Computed values

We ran HSE06 hybrid DFT on a gallium substitutional on aluminum in AlMoN2Ta2 (space group P4/nmm) (1/8 substitution) and found that its density of states within about 0.4 eV of the Fermi energy is 0.230 states/eV per atom.
When a zirconium substitutional on lanthanum in CaLaP2Pd5 (space group P4/mmm) (1/4 substitution) is calculated with DFT (PBEsol), the density of states within about 0.4 eV of the Fermi energy is 0.303 states/eV per atom.
We ran r2SCAN meta-GGA on a neutral Zn vacancy in Ti2RuZn (space group P4/mmm) (32-atom cell) and found that its density of states within about 0.4 eV of the Fermi energy is 0.598 states/eV per atom.
When O4Sc2Y (space group Cmcm) is calculated with SOGGA, the density of states within about 0.4 eV of the Fermi energy is 0.257 states/eV per atom.
When Ag2Au4Cd2Li (space group Cm) is calculated with r2SCAN meta-GGA, the density of states within about 0.4 eV of the Fermi energy is 0.258 states/eV per atom and the formation energy referenced to the C2/m phases of Au4Ag2Li3 and Au4Ag2Cd3 is -10.21 meV per atom.
When an antimony substitutional on sulfur (site 2 of 3) in MoS6Se2Ta3 (space group Imm2) (1/12 substitution) is calculated with rVV10, the density of states within about 0.4 eV of the Fermi energy is 0.582 states/eV per atom.
We ran vdW-DF2 on a neutral vacancy on the indium sublattice in InNi5P (space group P4/mmm) (periodic cell with 28 atoms) and found that its density of states within about 0.4 eV of the Fermi energy is 0.913 states/eV per atom.
When Au2Pb3SnSr3 (space group Cm) is calculated with SOGGA, the density of states within about 0.4 eV of the Fermi energy is 0.418 states/eV per atom and the formation energy referenced to the C2/m phases of Sr3Au2Sn4 and Sr3Au2Pb4 is 7.716 meV per atom.
We ran r2SCAN meta-GGA on a neutral Ga vacancy in RhCoZnGa (space group F-43m) (32-atom cell) (remark: doubtful) and found that its density of states within about 0.4 eV of the Fermi energy is 0.713 states/eV per atom.
When Co3Fe3Pt2 (space group Fmmm) is calculated with HSE06 hybrid DFT (remark: doubtful: it relaxed to a cell whose proportions differ from the given one's by over 8%), the density of states within about 0.4 eV of the Fermi energy is 0.247 states/eV per atom, the spin polarization near EF is -28.72 %, the G_VRH is 68.98 GPa, the polycrystalline Young's modulus (Hill) is 181.7 GPa, the largest local magnetic moment (spin contribution) is 3.478 Bohr magnetons and the Hill-averaged Poisson ratio is 0.317.
When a neutral vacancy on the boron sublattice in B2Co3Mn (space group Fmm2) (periodic cell with 36 atoms) is calculated with HSE06 hybrid DFT, the density of states within about 0.4 eV of the Fermi energy is 0.251 states/eV per atom, the spin polarization near EF is -16.05 %, the net spin magnetic moment per cell is 44.89 Bohr magnetons and the largest local magnetic moment (spin contribution) is 3.412 Bohr magnetons.
We ran r²SCAN+rVV10 on Cd substituting for Sn (site 1 of 2) in Mn2FeSn3 (space group Cmmm) (1 in 18) and found that its density of states within about 0.4 eV of the Fermi energy is 0.533 states/eV per atom, its spin polarization near EF is -14.49 %, its net spin magnetic moment per cell is 52.23 Bohr magnetons and its largest local magnetic moment (spin contribution) is 3.549 Bohr magnetons.